Q: What does DFT (r2SCAN) give for Na2PmYF8 (I-4m2)?
A: The electron mass m* in the basal (ab) plane is 0.65 m_0 and the me* along c is 0.74 m_0.

Q: What does r2SCAN+rVV10 give for Rb6ZnS4 (P63mc)?
A: The electron mass m* in the basal (ab) plane is 0.41 m_0 and the me* along c is 0.49 m_0.

Q: What does DFT (r2SCAN) give for monoclinic Na2Ag2US4 (C2/m, #12)?
A: The electron mass 4° off the a-axis is 2.6 m_0, the me* along b is 3.5 m_0 and the electron effective mass me* at 4° from the (001) normal is 12 m_0.

Q: What does r2SCAN+U give for InCr(BO3)2 (R-3)?
A: The electron mass m* in the basal (ab) plane is 5.2 m_0 and the me* along c is 4.6 m_0.

Task: estimate the r2SCAN+rVV10 result for orthorhombic CaYAgTe3 (Cmcm, #63).
Answer: electron effective mass along a 0.32 m_0, me* along c 1.5 m_0 and me* along b 1.6 m_0

Task: estimate the DFT (r2SCAN) result for orthorhombic Mg3Ta2O8 (Cmce, #64).
Answer: electron effective mass along a 0.43 m_0, me* along c 0.50 m_0 and me* along b 0.66 m_0

Task: estimate the r2SCAN+rVV10 result for monoclinic Tl2NpI4Br2 (C2/m, #12).
Answer: electron effective mass me* at 21° from the (001) normal 8.9 m_0, me* along b 19 m_0 and effective electron mass m*e (∥ [10−1]) 36 m_0

Task: estimate the r2SCAN+rVV10 result for TlSr2LaS4 (P2/m).
Answer: effective electron mass m*e (∥ [101]) 0.40 m_0, me* along b 0.41 m_0 and effective electron mass m*e (∥ [10−1]) 5.5 m_0

Q: What does r2SCAN+rVV10 give for monoclinic Rb4AuHBr2 (P2/m, #10)?
A: The me* along b is 0.37 m_0, the me* at 2° from the (100) plane normal is 0.70 m_0 and the effective mass of electrons at an angle of 2° to the crystallographic c axis is 0.91 m_0.

Task: estimate the DFT (r2SCAN) result for monoclinic SrBe6ON4 (C2/c, #15).
Answer: effective mass mn* for electrons 13° away from [101] 0.57 m_0, me* along b 0.58 m_0 and effective mass of electrons at an angle of 32° to the crystallographic c axis 0.87 m_0

Task: estimate the r2SCAN+U+rVV10 result for monoclinic CaMnI4 (C2/m, #12).
Answer: me* along b 0.55 m_0, effective mass of electrons at an angle of 3° to the crystallographic c axis 2.8 m_0 and me* at 3° from the (100) plane normal 26 m_0

Q: What does r2SCAN+rVV10 give for triclinic C32H22O2 (P-1, #2)?
A: The effective mass mn* for electrons 24° away from [1−1−1] is 1.3 m_0, the electron mass 32° off the a-axis is 2.0 m_0 and the effective mass mn* for electrons 25° away from [1−11] is 9.4 m_0.